Simulation summary

crystal & space group & system & theory & remark & result \\
\hline
rhombohedral strontium palladium fluoride (SrPdF$_{6}$) & No. 148 & - & r2SCAN+rVV10 & - & cell volume per atom 15 Å³/atom \\
rhombohedral thallium strontium telluride (Tl$_{2}$SrTe$_{2}$) & No. 166 & - & HSE06 & - & computed E$_{g}$^dir 1.91 eV; computed E$_{g}$ (with SOC) 1.28 eV \\
triclinic Na$_{2}$Sr$_{3}$(O$_{2}$)$_{4}$ & No. 2 & - & HSE06 & - & cell volume per atom 14 Å³/atom \\
triclinic thallium rhenium technetium oxide (Tl$_{2}$ReTc$_{3}$O$_{16}$) & No. 2 & - & r2SCAN+rVV10 & - & D$_{calc}$ 5.32 g/cm3; formation energy with respect to competing phases 21 meV atom⁻¹; atomization energy per atom 4.96 eV per atom \\
tetragonal niobium platinum boride (NbPt$_{7}$B) & No. 124 & (1 0 2) slab & LDA & perhaps lowered by a distortion & surface energy per unit area 1.7 J m-2 \\
SrCa3Lu8O16 & Pm & - & r2SCAN & - & magnetic moment 0.0 μB per atom \\
tetragonal NaLa(CN$_{2}$)$_{2}$ & No. 97 & - & r2SCAN & - & shear modulus 38 GPa; elastic modulus 100 GPa \\
tetragonal cesium tantalum tungsten oxide (CsTaWO$_{6}$) & No. 91 & - & r2SCAN & - & cell volume per atom 16 Å³/atom \\
rhombohedral nickel manganese molybdenum nitride (NiMn$_{3}$Mo$_{2}$N$_{6}$) & No. 166 & - & r2SCAN & - & bulk elastic modulus 242 GPa \\
monoclinic Mg$_{15}$Te$_{4}$Se$_{11}$ & No. 4 & (1 0 0) slab & r2SCAN & - & surface energy per unit area 0.4 J m-2 \\
CuHgBe2AlTe5 & C222 & interstitial H & r2SCAN, against HSE06's band edges & - & donor transition level below the conduction band minimum 1.47 eV; acceptor transition level relative to the valence band maximum 0.41 eV; deepest defect transition level, from the nearer of the VBM and CBM 0.41 eV; defect formation energy of interstitial hydrogen in the +1 charge state for E$_{F}$ at the top of the valence band 1.33 eV \\
monoclinic strontium titanium oxide (Sr$_{2}$Ti$_{6}$O$_{13}$) & No. 12 & - & r2SCAN+U+rVV10 & - & computed band gap 0.8 eV \\
orthorhombic lead platinum titanium oxide (Pb$_{7}$PtTi$_{16}$O$_{40}$) & No. 38 & (0 0 1) slab & r2SCAN & - & surface energy per unit area 0.5 J m-2 \\
orthorhombic ThPdSn intermetallic & No. 62 & - & LDA & - & bulk elastic modulus 121 GPa \\
tetragonal lithium aluminum telluride (LiAlTe$_{2}$) & No. 122 & (1 1 0) slab & r2SCAN+rVV10 & - & surface energy per unit area 0.5 J m-2 \\
triclinic Sr$_{39}$LaCu$_{15}$CdO$_{64}$ & No. 1 & - & r2SCAN+U & - & cell volume per atom 14 Å³/atom \\
orthorhombic zinc palladium telluride (Zn$_{15}$PdTe$_{15}$) & No. 31 & (0 1 0) slab & the study of adsorption in HSE06+D4 (starting from r2SCAN's structures) & - & O adsorption energy (HSE06+D4) 1.97 eV; S adsorption energy (HSE06+D4) 0.24 eV; HSE06-D4 adsorption energy of O relative to that of S 1.73 eV \\
orthorhombic Al$_{7}$As$_{4}$PS$_{3}$ & No. 26 & (0 1 0) slab & r2SCAN+rVV10 & - & surface energy per unit area 0.8 J m-2 \\
monoclinic Bi$_{2}$Sc$_{3}$SbO$_{12}$ & No. 13 & gap: HSE06, wavelength: 589, thickness: 500 & HSE06 (with r2SCAN's spin-orbit coupling added) & - & computed E$_{g}$ (with SOC) 2.95 eV; computed band gap indirectness with SOC (E$_{dir}$ − E$_{g}$) 0.00 eV \\
trigonal Si$_{5}$O(AsO$_{4}$)$_{6}$ & No. 163 & - & r2SCAN & - & enthalpy of formation -1.9 eV per atom \\
Al₂Au₂Dy(112) surface & P4/nmm & - & r2SCAN & on (112), with the saddle 0.09 eV below the gas & NH$_{3}$ dissociation barrier starting from the gas-phase molecule at the r2SCAN level 0.00 eV \\
monoclinic Ca$_{4}$PBr$_{5}$ & No. 11 & Na$_{Ca}$ defect & the study of a defect (r2SCAN+rVV10, against HSE06's band edges) & - & formation energy of the defect with the Fermi level at mid-gap, under growth conditions that favour it -0.61 eV \\
monoclinic CuAl$_{3}$PN$_{5}$ & No. 4 & - & r2SCAN & - & D$_{calc}$ 4.01 g/cm3; formation energy with respect to competing phases 55 meV atom⁻¹; atomization energy per atom 5.27 eV per atom \\
orthorhombic Ni$_{6}$IrZn$_{3}$Ga$_{2}$ intermetallic & No. 47 & - & r2SCAN & - & bulk elastic modulus 191 GPa \\
Co3Si & Cmcm & (221) surface & RPBE & - & ΔE_O (RPBE) -0.19 eV; ΔE_N (RPBE) -0.27 eV; ΔE_N* − ΔE_O* (RPBE) -0.09 eV \\
cubic cobalt copper aluminum silicide (Co$_{21}$Cu$_{6}$Al$_{23}$Si$_{4}$) & No. 215 & - & r2SCAN & the magnetic order is undecided & magnetic moment 0.2 μB per atom \\
tetragonal cesium cadmium arsenide (CsCdAs) & No. 129 & - & DD-RSH-CAM with spin-orbit coupling & - & computed bandgap difference (lowest direct − fundamental, DD-RSH-CAM) 0.09 eV \\
cubic barium iridium arsenide (BaIr$_{4}$As$_{12}$) & No. 204 & - & r2SCAN+rVV10 & - & bulk elastic modulus 130 GPa \\
LuGa3 & P63/mmc & (20-21) surface & r2SCAN+rVV10 & - & surface energy per unit area 1.2 J m-2 \\
cubic cesium potassium silicide (CsKSi$_{2}$) & No. 195 & - & r2SCAN & - & enthalpy of formation -0.1 eV per atom \\
trigonal nickel aluminum silicide (Ni$_{2}$AlSi$_{3}$) & No. 164 & - & r2SCAN & - & magnetic moment 0.0 μB per atom \\
Ba2Sc2O5 & Pc & - & r2SCAN & - & cell volume per atom 16 Å³/atom \\